Calculated properties

Calculations on Cr7 N1 (P4/mmm) with r2SCAN meta-GGA yield a total magnetic moment per atom of 0.7 μB per atom.
With r2SCAN+rVV10, we obtain for Al1 In1 Nb1 Se5 (P-1) (remark: the magnetic order is undecided) a total magnetic moment per atom of 0.1 μB per atom.
With r2SCAN meta-GGA, we obtain for Co2 Ga3 Ni1 (P-3m1) a total magnetic moment per atom of 0.3 μB per atom.
With r2SCAN+rVV10, we obtain for ZnGaSe2 (P4/nmm) a total magnetic moment per atom of 0.0 μB per atom.